DFT results

compound; symmetry; theory; remark; heat of formation [eV/atom]
ZrNbN2; P4/mmm; r2SCAN; doubtful: it includes the strain energy of another functional's geometry; -1.49
ordered AlAs0.5P0.5; P3m1; PBE+D3; -; -0.55
PtAgGa4; P4/mmm; SevenNet-l3i5 (machine-learned potential); -; -0.18
HfSnS4; C2/m; PBE+D3(BJ); -; -1.05
ordered SnS0.2Te0.8; I4/mmm; PET-OMat-S (machine-learned potential); -; -0.29
MnFe5Se6; P-3m1; r2SCAN; doubtful: it includes the strain energy of another functional's geometry; 0.06
SnGeSe2; R-3m; MACE-MPA-0 (machine-learned potential); -; -0.32
Pr3FeGeSi; Pnma; PBE; -; -0.51